DFT results

We ran PBE+D3(BJ) on HAlO2 (Pmmn) and found that its energy relative to the Pnma phase is 60.36 meV per atom.